Calculated properties

With r2SCAN with HSE06 band edges, we obtain for substitutional cobalt on the copper site (Co_Cu) in LaCuS2 (lanthanum copper sulfide) (space group P21/c, No. 14) a transition level above valence band (+1/0) of 0.80 eV, a transition level below conduction band (+1/0) of 1.40 eV, a transition level above valence band (0/-1) of 2.04 eV and a transition level below conduction band (0/-1) of 0.15 eV.